compound; symmetry; case; theory; remark; result
a-GaZnO (Ga:Zn = 2:1); -; Zn atom (bonded to 4 O at 1.90 to 2.26 Å), defect-free, quenched sample 4; HSE06 on r²SCAN geometries; "such values missed their lab check; a learned potential made the glass"; ⁶⁷Zn NMR quadrupolar coupling parameter C_Q 24.3 MHz
wurtzite GaN; P63mc; Mn on Ga's site next to Zn on Ga's site, charge 0, spin 3/2, about Cs symmetry, nucleus: N with 1 Mn at 1.81 Å, 2 Ga at 1.97 Å and 1 Zn at 2.13 Å, 1.81 Å from the atom with the most spin; HSE06; -; "¹⁴N principal hyperfine coupling constant (smallest in magnitude) -0.63 MHz; ¹⁴N HFC principal value Aii (second largest in magnitude) -3.66 MHz; largest-magnitude principal value of the ¹⁴N hyperfine tensor -9.01 MHz; core contribution to A_iso(¹⁴N) 2.50 MHz"